{"compound": "LaLu3O6", "space_group": "Pmn21", "system": "+2% biaxial strain in the (100) plane", "method": "HSE06", "calculated band gap E_g [eV]": 3.88}
{"compound": "SrCaMgN6C6O6", "space_group": "R3", "method": "optB88-vdW", "calculated band gap E_g [eV]": 4.23}
{"compound": "lithium indium fluoride LiInF4", "space_group": "Cmmm, no. 65", "method": "rSCAN", "calculated minimum direct band gap [eV]": 5.354}
{"compound": "ZnIn3AsTe4", "space_group": "P1, no. 1", "method": "HSE06", "electron effective mass [m_e]": 0.11}